First-principles data

Within TASK, monoclinic Ag2ZnGeSe3S (space group #8) is found to have a CBM effective mass of 0.16 m0. trigonal Zn3Se2Te (space group #156) was studied in HSE06, where its CBM effective mass equals 0.13 m0. tetragonal Mg4GeSe5 (space group #87) was studied in PBEsol (remark: doubtful), where its CBM effective mass equals 0.34 m0. Within MGGAC, tetragonal Sc3Y2N5 (scandium yttrium nitride) (space group #139) (remark: doubtful) is found to have a CBM effective mass of 0.25 m0. Within PBEsol, orthorhombic MgHg2S3 (magnesium mercury sulfide) (space group #36) is found to have a CBM effective mass of 0.11 m0. Within r2SCAN, tetragonal Li2BaZrO4 (lithium barium zirconium oxide) (space group #121) is found to have a CBM effective mass of 0.70 m0. monoclinic Mg3Be2CdTe6 (magnesium beryllium cadmium telluride) (space group #8) was studied in r2SCAN, where its CBM effective mass equals 0.20 m0. Within AM05, LiSrAs (space group P63/mmc) (remark: doubtful) is found to have a CBM effective mass of 0.41 m0. tetragonal Rb3AuI2 (rubidium gold iodide) (space group #139) was studied in PBEsol, where its CBM effective mass equals 0.58 m0. Within PBEsol, cubic intermetallic LiHfPtAl (space group #216) is found to have a CBM effective mass of 1.64 m0. In2Ga3BP6 (space group Pmm2) was studied in PBEsol (remark: doubtful: the gap is so narrow that the bands may be inverted), where its CBM effective mass equals 0.27 m0. HfZr4Se10 (space group P-3m1) was studied in TASK, where its CBM effective mass equals 0.59 m0.